When Sr-substituted Pbca Hf$_{0.5}$Zr$_{0.5}$O$_2$ (antipolar orthorhombic), Sr/(all cations) = 3.12%, compensating O vacancy site fraction = 1.56% (in-plane lattice fixed to the polar phase's (001) plane at 0% biaxial strain, most stable orientation of this phase, one Zr$_{16}$Hf$_{15}$SrO$_{63}$ special quasirandom structure) is calculated with r²SCAN+rVV10, the mean Bader charge of Sr is 1.60 e, the mean Bader charge of Hf is 2.73 e, the mean Bader charge of Zr is 2.69 e and the mean Bader charge of O is -1.36 e.